Relaxed structures from a DFT study of the reaction AsH3(g) + CH3* → AsH2* + CH4(g) (exchange with a surface group; the molecule's H atom bonds to the surface group's C atom, and the rest of the molecule stays on the surface) at a surface In atom on otherwise clean InSb(110)

They can include metastable forms and reference structures, such as a clean host or a free molecule. Learned potentials proposed many of the starting structures, and made any amorphous part.

A slab (AsCH19In30Sb30), relaxed in r2SCAN+rVV10 with the first 24 atoms held:
81
Lattice="13.8336 0 0 0 13.0424 0 0 0 30" pbc="T T F"
H 0 1.01 6
H 4.611 1.01 6
H 9.222 1.01 6
H 2.306 3.898 6.024
H 6.917 3.898 6.024
H 11.528 3.898 6.024
H 0 7.532 6
H 4.611 7.532 6
H 9.222 7.532 6
H 2.306 10.419 6.024
H 6.917 10.419 6.024
H 11.528 10.419 6.024
In 0 0 7.429
In 4.611 0 7.429
In 9.222 0 7.429
Sb 2.306 4.891 7.429
Sb 6.917 4.891 7.429
Sb 11.528 4.891 7.429
In 0 6.521 7.429
In 4.611 6.521 7.429
In 9.222 6.521 7.429
Sb 2.306 11.412 7.429
Sb 6.917 11.412 7.429
Sb 11.528 11.412 7.429
In 2.305 3.152 9.663
In 6.914 3.165 9.683
In 11.528 3.165 9.688
In 2.31 9.685 9.685
In 6.912 9.679 9.679
In 11.524 9.683 9.681
Sb 4.613 1.527 9.763
Sb 9.221 1.537 9.754
Sb 13.83 1.525 9.764
Sb 4.609 8.046 9.77
Sb 9.221 8.05 9.764
Sb -0.001 8.056 9.755
Sb 2.309 4.773 11.979
Sb 6.916 4.764 12.025
Sb 11.518 4.761 12.039
In 9.217 6.411 12.046
In 13.822 6.395 12.016
Sb 2.309 11.271 12.043
Sb 6.931 11.274 12.024
Sb 11.513 11.286 12.024
In 4.622 12.905 12.026
In 9.218 12.94 12.027
In 13.831 12.909 12.033
In 4.621 6.407 12.055
Sb 4.645 1.53 14.316
Sb 9.19 1.576 14.304
Sb 13.808 1.554 14.313
In 2.322 3.118 14.275
Sb 0.002 8.096 14.264
In 11.504 3.21 14.433
In 6.897 3.265 14.444
Sb 4.629 7.983 14.375
Sb 9.207 8.054 14.35
In 2.366 9.679 14.418
In 6.875 9.692 14.394
In 11.512 9.711 14.398
In 4.614 12.423 16.106
In 13.816 12.437 16.08
In 9.186 12.462 16.073
In 9.199 5.907 16.161
In 13.672 6.139 16.246
Sb 2.405 4.937 16.44
In 4.9 6.464 16.767
Sb 6.916 11.042 16.911
Sb 2.285 11.071 16.908
Sb 11.497 11.086 16.895
Sb 6.926 4.508 16.971
Sb 11.511 4.523 16.958
H 2.184 3.859 17.747
H 3.921 8.536 18.282
C 4.615 7.729 18.52
As 0.168 7.776 18.6
H 5.573 8.159 18.811
H 13.262 9.077 18.772
H 1.524 8.251 19.042
H 4.222 7.133 19.345
H 13.586 7.145 19.905

A slab (AsCH19In30Sb30), relaxed in r2SCAN+rVV10 with the first 24 atoms held:
81
Lattice="13.8336 0 0 0 13.0424 0 0 0 30" pbc="T T F"
H 0 1.01 6
H 4.611 1.01 6
H 9.222 1.01 6
H 2.306 3.898 6.024
H 6.917 3.898 6.024
H 11.528 3.898 6.024
H 0 7.532 6
H 4.611 7.532 6
H 9.222 7.532 6
H 2.306 10.419 6.024
H 6.917 10.419 6.024
H 11.528 10.419 6.024
In 0 0 7.429
In 4.611 0 7.429
In 9.222 0 7.429
Sb 2.306 4.891 7.429
Sb 6.917 4.891 7.429
Sb 11.528 4.891 7.429
In 0 6.521 7.429
In 4.611 6.521 7.429
In 9.222 6.521 7.429
Sb 2.306 11.412 7.429
Sb 6.917 11.412 7.429
Sb 11.528 11.412 7.429
In 2.304 3.152 9.662
In 6.912 3.162 9.683
In 11.532 3.163 9.688
In 2.313 9.685 9.687
In 6.916 9.68 9.679
In 11.52 9.686 9.683
Sb 0 1.522 9.766
Sb 4.61 1.525 9.763
Sb 9.222 1.539 9.753
Sb 4.612 8.047 9.77
Sb 9.222 8.048 9.761
Sb -0.001 8.061 9.755
Sb 2.313 4.777 11.978
Sb 6.918 4.759 12.024
Sb 11.527 4.759 12.04
In 9.221 6.399 12.033
In 13.827 6.4 12.017
Sb 6.929 11.282 12.02
Sb 11.511 11.289 12.025
In -0.001 12.908 12.038
In 4.613 12.902 12.027
In 9.218 12.947 12.031
In 4.628 6.407 12.055
Sb 2.305 11.262 12.05
Sb 4.651 1.527 14.315
Sb 9.186 1.586 14.31
Sb 13.815 1.552 14.319
In 2.328 3.118 14.271
Sb 9.2 8.037 14.32
Sb 13.827 8.11 14.28
In 11.507 3.207 14.435
Sb 4.638 7.978 14.38
In 2.381 9.675 14.433
In 6.887 9.689 14.381
In 11.484 9.71 14.397
In 6.89 3.277 14.453
In 13.628 6.009 16.089
In 0.025 12.43 16.083
In 4.615 12.42 16.106
In 9.233 12.465 16.07
In 9.172 6.033 16.297
Sb 2.39 4.947 16.45
In 4.906 6.471 16.781
Sb 2.311 11.048 16.933
Sb 6.944 11.062 16.886
Sb 11.534 11.08 16.895
Sb 6.914 4.503 16.97
Sb 11.475 4.521 16.968
H 2.134 3.841 17.726
H 5.213 8.645 18.423
C 4.595 7.75 18.52
As 9.011 7.75 18.627
H 3.549 8.051 18.57
H 9.709 9.074 18.804
H 7.656 8.176 19.12
H 4.865 7.213 19.43
H 9.477 7.118 19.915

A slab (AsCH19In30Sb30), relaxed in r2SCAN+rVV10 with the first 24 atoms held:
81
Lattice="13.8336 0 0 0 13.0424 0 0 0 30" pbc="T T F"
H 0 1.01 6
H 4.611 1.01 6
H 9.222 1.01 6
H 2.306 3.898 6.024
H 6.917 3.898 6.024
H 11.528 3.898 6.024
H 0 7.532 6
H 4.611 7.532 6
H 9.222 7.532 6
H 2.306 10.419 6.024
H 6.917 10.419 6.024
H 11.528 10.419 6.024
In 0 0 7.429
In 4.611 0 7.429
In 9.222 0 7.429
Sb 2.306 4.891 7.429
Sb 6.917 4.891 7.429
Sb 11.528 4.891 7.429
In 0 6.521 7.429
In 4.611 6.521 7.429
In 9.222 6.521 7.429
Sb 2.306 11.412 7.429
Sb 6.917 11.412 7.429
Sb 11.528 11.412 7.429
In 2.307 3.148 9.659
In 6.912 3.162 9.682
In 11.531 3.161 9.684
In 2.314 9.687 9.689
In 6.915 9.681 9.681
In 11.522 9.689 9.684
Sb 0 1.522 9.766
Sb 4.613 1.522 9.761
Sb 9.221 1.537 9.756
Sb 4.612 8.047 9.77
Sb -0.001 8.063 9.753
Sb 9.223 8.051 9.761
Sb 2.312 4.779 11.972
Sb 6.92 4.768 12.02
Sb 11.527 4.76 12.033
In 9.224 6.406 12.037
In 13.828 6.403 12.016
Sb 6.931 11.271 12.029
Sb 11.508 11.29 12.027
In 0.001 12.902 12.035
In 4.62 12.897 12.021
In 9.212 12.944 12.036
In 4.625 6.413 12.06
Sb 2.309 11.262 12.054
Sb 4.65 1.523 14.292
Sb 13.823 1.536 14.321
Sb 9.179 1.572 14.323
In 2.33 3.111 14.256
Sb 0.006 8.119 14.273
Sb 9.2 8.051 14.335
In 11.511 3.177 14.405
In 6.882 3.269 14.435
Sb 4.627 7.99 14.383
In 6.875 9.702 14.41
In 11.499 9.713 14.4
In 2.382 9.707 14.457
In 9.201 5.906 16.139
In 13.629 6.013 16.067
In 0.011 12.421 16.102
In 9.22 12.445 16.087
In 4.629 12.549 16.244
Sb 2.381 4.933 16.439
In 4.883 6.488 16.783
Sb 2.318 11.078 16.941
Sb 6.932 11.05 16.906
Sb 11.523 11.062 16.906
Sb 6.914 4.53 16.961
Sb 11.493 4.495 16.951
H 2.097 3.83 17.714
H 3.478 8.151 18.435
C 4.465 7.701 18.542
As 4.827 1.18 18.621
H 5.211 8.49 18.632
H 4.043 2.431 18.928
H 6.166 1.709 19.054
H 4.487 7.072 19.433
H 4.5 0.455 19.902

A slab (AsH15In30Sb30), relaxed in r2SCAN+rVV10 with the first 24 atoms held:
76
Lattice="13.8336 0 0 0 13.0424 0 0 0 30" pbc="T T F"
H 0 1.01 6
H 4.611 1.01 6
H 9.222 1.01 6
H 2.306 3.898 6.024
H 6.917 3.898 6.024
H 11.528 3.898 6.024
H 0 7.532 6
H 4.611 7.532 6
H 9.222 7.532 6
H 2.306 10.419 6.024
H 6.917 10.419 6.024
H 11.528 10.419 6.024
In 0 0 7.429
In 4.611 0 7.429
In 9.222 0 7.429
Sb 2.306 4.891 7.429
Sb 6.917 4.891 7.429
Sb 11.528 4.891 7.429
In 0 6.521 7.429
In 4.611 6.521 7.429
In 9.222 6.521 7.429
Sb 2.306 11.412 7.429
Sb 6.917 11.412 7.429
Sb 11.528 11.412 7.429
In 2.305 3.145 9.657
In 6.909 3.162 9.686
In 11.534 3.161 9.685
In 2.306 9.688 9.689
In 6.931 9.689 9.684
In 11.513 9.688 9.683
Sb 0 1.517 9.768
Sb 4.611 1.517 9.769
Sb 9.222 1.542 9.753
Sb 9.222 8.041 9.766
Sb 4.617 8.063 9.754
Sb 13.828 8.064 9.755
Sb 2.304 4.782 11.968
Sb 6.928 4.757 12.034
Sb 11.516 4.754 12.032
In 4.63 6.394 12.011
In 13.811 6.396 12.013
Sb 6.938 11.281 12.032
Sb 11.507 11.285 12.027
In 4.623 12.908 12.048
In 13.828 12.902 12.041
In 9.22 12.953 12.033
In 9.222 6.413 12.056
Sb 2.309 11.263 12.055
In 2.305 3.085 14.233
Sb 13.786 1.542 14.317
Sb 4.664 1.555 14.324
Sb 9.22 1.561 14.336
Sb 4.656 8.106 14.274
Sb 13.785 8.105 14.278
Sb 9.224 7.941 14.396
In 7.017 9.704 14.408
In 11.426 9.707 14.4
In 11.504 3.245 14.451
In 6.95 3.262 14.462
In 2.303 9.698 14.455
In 13.494 6.045 16.124
In 4.949 6.052 16.125
In 4.62 12.426 16.086
In 9.211 12.439 16.119
In 13.816 12.42 16.089
Sb 2.306 4.967 16.4
In 9.243 6.303 16.741
Sb 6.911 11.042 16.923
Sb 11.515 11.047 16.915
Sb 2.302 11.075 16.932
Sb 7.02 4.497 17.015
Sb 11.438 4.465 17.003
H 2.306 3.871 17.703
As 9.278 8.018 18.758
H 10.79 7.891 18.864
H 9.079 6.875 19.746
